Calculated properties

* NaCl-type rubidium hydride, under biaxial strain of +1.5% in the (001) plane: vdW-DF-cx (remark: doubtful: the differences between the cells may be largely numerical noise or rounding) mean electron mass 0.44 m_e
* PbMnI4 [R-3m]: PBE+D3(BJ) mean electron mass 1.56 m_e
* Pb3Ti2SnO9 [Cm], [001]–[010] shear strain: +1.5%: PBEsol mean electron mass 1.40 m_e
* Al2PAs [R3m]: LDA mean electron mass 0.32 m_e
* cubic sodium thioantimonate, pressure: 1 GPa: PBEsol+D3(BJ) mean electron mass 0.72 m_e
* titanium dioxide [Pnma], [100]–[010] shear strain: +0.75%: r2SCAN mean electron mass 2.26 m_e; vs lab value: unstrained TiO2 (anatase, I41/amd): electron mass = 1 m_e (approximate)
* Ru2Ge3 [P-4c2], under biaxial strain of +0.75% in the (001) plane: mBJ (remark: doubtful: the gap is so narrow that the bands may be inverted) mean electron mass 1.94 m_e
* YGaAlN3 [C2/m]: PBEsol mean electron mass 0.50 m_e
* Zn4Ta2O9 [P-3c1], (10-10) in-plane biaxial strain of +3%, no out-of-plane cell relaxation: LDA mean electron mass 0.42 m_e
* YSc2GaN4 [C2/m]: PBE mean electron mass 0.32 m_e
* SnGe3O8 [P2], -1% strain applied along the [001] axis: r2SCAN mean electron mass 0.23 m_e
* AuSe2NbO7 [Cmcm]: LDA mean electron mass 0.64 m_e
* CdGa2PbO6 [R-3], pressure: 3 GPa: PBEsol mean electron mass 0.22 m_e
* InGaN2 [R-3m]: rev-vdW-DF2 (remark: doubtful: the gap is so narrow that the bands may be inverted) mean electron mass 0.38 m_e
* In2TeSe [Cm], -1.6% strain applied along the [100] axis: PBE+D4 (remark: doubtful: the gap is so narrow that the bands may be inverted) mean electron mass 0.06 m_e
* GaSe, sheet: PBEsol mean electron mass 0.14 m_e